Computed values

clean InP(110), reaction Mg (adatom) + In (top layer) → Mg (top layer) + In (adatom) (incorporation of an adatom), 1.47 nm² cell by HSE06-D3(BJ)//r2SCAN+rVV10 (remark: not checked against measurements) => incorporation energy ΔE (exothermic negative) -0.72 eV
bare GaP (110) surface, reaction Te (adatom) + P (top layer) → Te (top layer) + P (adatom) (incorporation of an adatom), A_cell = 1.25 nm² by rev-vdW-DF2//r2SCAN+rVV10 (remark: not checked against measurements) => incorporation reaction energy, < 0 if favourable 0.22 eV
bare GaSb(110), reaction Te (adatom) + Sb (top layer) → Te (top layer) + Sb (adatom) (incorporation of an adatom), in-plane supercell area 1.58 nm² by HSE06-D3(BJ)//r2SCAN+rVV10 (remark: not checked against measurements) => incorporation energy ΔE (exothermic negative) -0.27 eV
bare GaP (110) surface, reaction Zn (adatom) + Ga (top layer) → Zn (top layer) + Ga (adatom) (incorporation of an adatom), A_cell = 1.25 nm² by rev-vdW-DF2//r2SCAN+rVV10 (remark: not checked against measurements) => incorporation reaction energy, < 0 if favourable -0.23 eV
clean InAs(110), reaction Ga (adatom) + In (top layer) → Ga (top layer) + In (adatom) (incorporation of an adatom), 1.57 nm² cell by rev-vdW-DF2//r2SCAN+rVV10 (remark: not checked against measurements) => incorporation energy ΔE (exothermic negative) -0.40 eV